The reaction O-H* + MoO2Cl2 → O-MoO2Cl* + HCl at a full inhibitor layer of hexamethyldisilazane (bound by SiMe3(NHSiMe3) + H* → SiC3H9* + SiC3H11N; 2.8 per nm²) on amorphous SiO2 surface bearing 4.1 OH groups per nm² (slab cell with a surface area of 1.45 nm²) was studied in r²SCAN+rVV10 (remark: one patch of a glass that a learned potential made; the slab has a lower form), where its H–Cl distance of the forming or breaking bond in the activated complex equals 1.50 Å, its Mo–O distance of the forming or breaking bond in the activated complex equals 2.00 Å, its O–H distance of the forming or breaking bond in the activated complex equals 1.25 Å and its Mo–Cl distance of the forming or breaking bond in the activated complex equals 2.91 Å.